How well do first-principles methods describe HoAl3 (Pm-3m)?

Density: calculated: DFT-PBE 5.35 g/cm³; DFT-r2SCAN 5.44 g/cm³ | experiment: 5.324 g/cm³ (cubic, X-ray density)